Computed values

At the r2SCAN+SOC level, the Mg-Ag-Zn-Ga compound MgAg3ZnGa [P21/m, monoclinic] (remark: doubtful: it includes the strain energy of another functional's geometry) shows an enthalpy of formation of -0.05 eV/atom.

At the r2SCAN+rVV10 level, a substitutional vanadium impurity at the Ge site (site 2 of 2) in ordered Sn0.25Ge0.75O2 [C2/m, monoclinic] (sublattice concentration 1/9) shows a net μ_spin per cell of 1 μB and a largest single-site spin moment (m_max) of 0.860 μB.

According to DFT (LDA), a substitutional vanadium impurity at the Ta site in M-TaYO4 (sublattice concentration 1/4) (remark: doubtful: it includes the strain energy of another functional's geometry) has a ΔE_sub of 2.12 eV.

According to DFT-HSE06, the (110) surface of Y5Te [P4/mmm] (10.7 Å film) (remark: doubtful: it includes the strain energy of another functional's geometry) has a specific surface energy of 0.85 J/m^2.

At the r2SCAN+D3(BJ)-ATM level, the Na-Bi compound Na3Bi [P-3c1, trigonal] shows an enthalpy of formation of -0.52 eV/atom. In the lab, Na3Bi (P63/mmc) shows a formation enthalpy of -190.5 kJ/mol.

According to DFT-r2SCAN, a substitutional Co impurity at the Cu site (CoCu) in Ag-Cu-Al compound AgCuAl6 [Fm-3m, cubic] (sublattice concentration 1/4) has a cell parameter a of 7.907 angstrom, an average nearest-neighbor distance at the 12-coordinate dopant site of 2.744 angstrom and a relative change in volume per atom of -1.082 %.

According to PET-OMat-S (machine-learned potential), the Sc-Au-Ag compound ScAuAg [P4/nmm, tetragonal] has a lowest zone-center optical phonon frequency (negative if imaginary) of 69.04 cm^-1.

At the DFT (LDA) level, a neutral In vacancy (site 1 of 5) in In5Ga2P6As [R3m] (42-atom cell) (remark: doubtful: the moment doesn't fit the electron count, so bands are partly filled on this k-mesh) shows a net μ_spin per cell of 0.559 μB and a largest single-site spin moment (m_max) of 0.182 μB.